Simulation summary

Br4Cs6O in R-3c, -2.25% isotropic strain within the (10-10) plane by SCAN -> energy relative to the unstrained structure 3.742 meV per atom, average in-plane stress (tensile positive) -0.594 GPa
SnS, sheet, +3% biaxial strain in its plane by r2SCAN (remark: doubtful: it relaxed to a cell whose proportions differ from the given one's by over 8%) -> energy relative to the unstrained structure 9.737 meV per atom, mean in-plane 2D stress (positive = tensile) 1.083 N/m
SSeW, 2D slab, -1.5% in-plane biaxial strain by MACE-MPA-0 (machine-learned potential) -> energy relative to the unstrained structure 6.222 meV per atom, mean in-plane 2D stress (positive = tensile) -2.250 N/m
LaO12Sb5 in R-3m, +2.4% isotropic strain within the (0001) plane by PBEsol -> energy relative to the unstrained structure 11.35 meV per atom, average in-plane stress (tensile positive) 5.247 GPa
BaAg2SnSe4 in I222, +3% uniaxial strain along [001] by MACE-MPA-0+D3(BJ) (machine-learned potential) -> energy relative to the unstrained structure 2.319 meV per atom, uniaxial tensile stress (negative in compression) 0.908 GPa
LuO7ScSi2 in C2, under uniaxial strain of -2.25% in the [100] direction by SevenNet-l3i5 (machine-learned potential) -> energy relative to the unstrained structure 4.297 meV per atom, uniaxial tensile stress (negative in compression) -4.915 GPa
AuIn4Ni6Pd in Pmm2, biaxially strained by +1.6% in the (001) plane, cell otherwise fixed by SevenNet-0 (machine-learned potential) -> energy relative to the unstrained structure 6.434 meV per atom, average in-plane stress (tensile positive) 3.741 GPa
GeO7SiY2 in Cm, under uniaxial strain of -0.75% in the [001] direction by PBE -> energy relative to the unstrained structure 0.307 meV per atom, uniaxial tensile stress (negative in compression) -0.806 GPa
Pb2SSe in R-3m, +1% isotropic strain within the (11-20) plane by PBE -> energy relative to the unstrained structure 1.569 meV per atom, average in-plane stress (tensile positive) 0.901 GPa
AsB6N3P2 in Cm, biaxially strained by +3% in the (001) plane, cell otherwise fixed by GFN1-xTB (tight binding) -> energy relative to the unstrained structure 27.93 meV per atom, average in-plane stress (tensile positive) 15.48 GPa
Ag5CuSn2 in Pmm2, +4.5% shear, axes [010] and [100] by MACE-MPA-0 (machine-learned potential) -> energy relative to the unstrained structure 2.008 meV per atom, shear stress σs 0.766 GPa
InAlN2 in I-42d, +2.4% biaxial strain in the (001) plane by PBEsol+D3(BJ) -> energy relative to the unstrained structure 8.054 meV per atom, average in-plane stress (tensile positive) 4.247 GPa
Br12PtRb4Ti in P-3m1, -0.8% isotropic strain within the (0001) plane by PBEsol -> energy relative to the unstrained structure 0.612 meV per atom, average in-plane stress (tensile positive) -0.328 GPa
δ-MoN in P63mc, -4.5% uniaxial strain along [0001], other dimensions held by PBEsol -> energy relative to the unstrained structure 52.93 meV per atom, uniaxial tensile stress (negative in compression) -39.23 GPa
Cd2Mn2SeTe3 in Cm, +4.5% biaxial strain in the (001) plane, other dimensions held by PBEsol (remark: doubtful) -> energy relative to the unstrained structure 34.26 meV per atom
Zr2InC MAX phase in P63/mmc, +2% biaxial strain in the (0001) plane by PET-MAD-S 1.6 (machine-learned potential) -> energy relative to the unstrained structure 11.71 meV per atom, average in-plane stress (tensile positive) 4.954 GPa